DFT results

α-SrSiO3 in C2/c / r2SCAN+rVV10 / density 3.69 g/cm³ / energy above competing phases -46 meV/atom / cohesive energy 6.35 eV/atom; vs experimental value: density = 3.65 g/cm³ (monoclinic)
Mn3Fe3Ga2 in No. 47 / r2SCAN / density 7.50 g/cm³ / energy above competing phases 35 meV/atom / cohesive energy 3.78 eV/atom / states at Fermi level 0.40 per eV per atom
Bi3AlO6 in No. 36 / r2SCAN+rVV10 / density 8.57 g/cm³ / energy above competing phases 84 meV/atom / cohesive energy 4.62 eV/atom
La2SnAs in R-3m / r2SCAN+rVV10 / density 6.12 g/cm³ / energy above competing phases 121 meV/atom / cohesive energy 5.01 eV/atom / states at Fermi level 0.46 per eV per atom
Sr8MgMn15Sb16 in Cm / r2SCAN+rVV10 / density 5.19 g/cm³ / energy above competing phases 3 meV/atom / cohesive energy 3.53 eV/atom
LaYIn6 in No. 123 / r2SCAN / density 7.37 g/cm³ / energy above competing phases 3 meV/atom / cohesive energy 3.37 eV/atom / states at Fermi level 0.51 per eV per atom
BaMg3Sn9 in C2/m / r2SCAN / density 5.95 g/cm³ / energy above competing phases 167 meV/atom / cohesive energy 2.90 eV/atom / states at Fermi level 0.50 per eV per atom
TlIn3S5 in C2/m / r2SCAN / density 5.38 g/cm³ / energy above competing phases -7 meV/atom / cohesive energy 3.42 eV/atom
Sc2PdAl in No. 225 / r2SCAN / density 4.92 g/cm³ / energy above competing phases 68 meV/atom / cohesive energy 4.58 eV/atom / states at Fermi level 0.57 per eV per atom
V5Ga2C3 in No. 166 / r2SCAN / density 6.38 g/cm³ / energy above competing phases -1 meV/atom / cohesive energy 5.78 eV/atom / states at Fermi level 0.51 per eV per atom
NaNdO2 in No. 166 / r2SCAN / density 5.41 g/cm³ / energy above competing phases 42 meV/atom
CaTa11Si24 in No. 5 / r2SCAN / density 8.49 g/cm³ / energy above competing phases 82 meV/atom / cohesive energy 5.98 eV/atom / states at Fermi level 0.24 per eV per atom
CsSbI4 in C2/c / r2SCAN+rVV10 / density 4.46 g/cm³ / energy above competing phases 59 meV/atom / cohesive energy 2.39 eV/atom
enargite-type Cu3SbS4 / r2SCAN / density 4.73 g/cm³ / energy above competing phases 21 meV/atom / cohesive energy 3.56 eV/atom; vs experimental value: Cu3SbS4 (famatinite, I-42m): density = 4.52 g/cm³
CeAl4 in I4/mmm / r2SCAN / density 4.00 g/cm³ / energy above competing phases 29 meV/atom / cohesive energy 4.01 eV/atom / states at Fermi level 0.74 per eV per atom; vs experimental value: density = 4.253 g/cm³ (tetragonal, X-ray density)
Si2BP in No. 122 / r2SCAN / density 2.68 g/cm³ / energy above competing phases 35 meV/atom